Sr<sub>3</sub>(AsO<sub>4</sub>)<sub>2</sub> in R-3m; r²SCAN; hole mass in the heaviest direction 5.34 mₑ; holes' distance to the next band at their edge 0.00 eV; electrons' least distance to the next band, among the states near their edge 1.10 eV; holes' least distance to the next band, among the states near their edge 0.00 eV
CuZnSn3P5 in C2; r2SCAN+rVV10; hole mass in the heaviest direction 4.86 mₑ; holes' distance to the next band at their edge 0.11 eV; electrons' least distance to the next band, among the states near their edge 0.36 eV; holes' least distance to the next band, among the states near their edge 0.04 eV; distance from the electrons' edge to the other spin's 0.00 eV; distance from the holes' edge to the other spin's 0.00 eV
PbZnO<sub>2</sub> in P4mm; r²SCAN (remark: or more); hole mass in the heaviest direction 50 mₑ
CrSeCl in Pmmn; r2SCAN+rVV10 (remark: or more); hole mass in the heaviest direction 50 mₑ
calcite-type GaBO<sub>3</sub>; r²SCAN; hole mass in the heaviest direction 3.39 mₑ; holes' distance to the next band at their edge 0.00 eV; electrons' least distance to the next band, among the states near their edge 2.19 eV; holes' least distance to the next band, among the states near their edge 0.00 eV
Y<sub>4</sub>N<sub>2</sub>S<sub>3</sub> in P-3m1; r2SCAN+rVV10; hole mass in the heaviest direction 1.46 mₑ; holes' distance to the next band at their edge 0.19 eV; electrons' least distance to the next band, among the states near their edge 0.53 eV; holes' least distance to the next band, among the states near their edge 0.01 eV; limited density-of-states mass of the electrons 1.60 mₑ
PbSnI4 in C2/m; r²SCAN; hole mass in the heaviest direction 1.36 mₑ; holes' distance to the next band at their edge 0.68 eV; electrons' least distance to the next band, among the states near their edge 0.48 eV; holes' least distance to the next band, among the states near their edge 0.42 eV; distance from the electrons' edge to the other spin's 0.00 eV; distance from the holes' edge to the other spin's 0.00 eV
PbInI5 in P4/n; r2SCAN+rVV10; hole mass in the heaviest direction 5.90 mₑ; holes' distance to the next band at their edge 0.00 eV; electrons' least distance to the next band, among the states near their edge 0.03 eV; holes' least distance to the next band, among the states near their edge 0.00 eV; limited density-of-states mass of the electrons 1.58 mₑ
1T-ZrS2 in P-3m1; r2SCAN+rVV10; hole mass in the heaviest direction 2.72 mₑ; holes' distance to the next band at their edge 0.42 eV; electrons' least distance to the next band, among the states near their edge 2.15 eV; holes' least distance to the next band, among the states near their edge 0.12 eV; distance from the electrons' edge to the other spin's 0.00 eV; distance from the holes' edge to the other spin's 0.00 eV
KMgSb in P4/nmm; a calculation of effective masses (r2SCAN on HSE06's structure, without spin-orbit coupling) (remark: or more); hole mass in the heaviest direction 50 mₑ
CrOsAs<sub>4</sub> in P2/m; r²SCAN; hole mass in the heaviest direction 2.78 mₑ; holes' distance to the next band at their edge 0.73 eV; electrons' least distance to the next band, among the states near their edge 0.02 eV; holes' least distance to the next band, among the states near their edge 0.51 eV
Mg3TeO6 in R3; r²SCAN; hole mass in the heaviest direction 7.179 mₑ; holes' distance to the next band at their edge 0.16 eV